Computed values

Formula & Symmetry & Functional & Remark & Result \\
\hline
Pd$_{2}$P$_{2}$O$_{7}$ & #15 & r²SCAN+SOC & - & SOC-induced valence-band spin splitting 0.00 meV; spin-splitting coefficient α$_{VB}$ 0.00 eV Å; spin splitting of the conduction band 0.00 meV; linear spin-splitting coefficient of the conduction band 0.00 eV Å \\
LaPdAs & #194 & DFT-r2SCAN & - & 4s orbital population per As atom (occupied states) 1.5; centroid of the occupied As 4s PDOS (E$_{F}$ = 0) -11.55 eV; 4p orbital population per As atom (occupied states) 3.8; centroid of the occupied As 4p PDOS (E$_{F}$ = 0) -3.42 eV \\
Na3WN3 & Cc & DFT-r2SCAN & - & ratio of bulk modulus to shear modulus 1.87; longitudinal elastic wave velocity (v$_{l}$) 4.64 km s⁻¹; transverse acoustic velocity 2.59 km s⁻¹; average acoustic velocity 2.88 km s⁻¹; Debye temp. 347 K; minimum phonon thermal conductivity 0.89 W/m-K \\
NaNdP$_{2}$S$_{6}$ & #2 & DFT-HSE06 & 4f levels left out & computed E$_{g}$ (direct) 3.58 eV \\